Computed values

r²SCAN run on InGaZnO4 (amorphous, low density, 5.24 g/cm³), In atom (neighbours O at 2.00, 2.03, 2.15 and 2.20 Å; nearest metal Zn at 3.11 Å; 2.33 Å from the defect) at an O vacancy (charge +2; the missing O was bonded to 1 In, 1 Ga and 1 Zn; nearest metals In at 2.3 Å, Zn at 2.4 Å, Ga at 2.8 Å, In at 3.1 Å and Ga at 3.4 Å) (remark: not checked against measurements; a learned potential made the glass; without the cell's charged background, about 0.2 eV higher per unit of positive charge; with the core hole its sign may differ) finished: initial-state In 1s core-level shift (CLS) from the mean In binding energy in the defect-free film = 1.24 eV, initial-state In 1s core-level binding energy shift relative to the same atom in the defect-free structure = 1.16 eV